DFT results

- La-Pt-Bi compound LaPt4Bi [F-43m]: r²SCAN reflectance (450 nm) 53 %, reflectance (550 nm) 53 %, reflectance (633 nm) 50 %, reflectance (650 nm) 49 %
- BiC2SSc4 [P-6m2]: r²SCAN reflectance (450 nm) 41 %, reflectance (550 nm) 43 %, reflectance (633 nm) 43 %, reflectance (650 nm) 42 %